According to DFT-PBEsol, BaAl2SnO6 (P4/mmm, No. 123) (remark: doubtful: it includes the strain energy of another functional's geometry) has a heat of formation of -2.3 eV atom⁻¹. At the DFT-PBEsol level, In2GaBi3 (C222, No. 21) ((100) biaxial strain, ε = +1.6%) shows a mean density of states in a window of roughly ±0.4 eV centred on EF of 0.374 states/eV per atom and an avg. in-plane stress (+ = tension) of 1.045 GPa.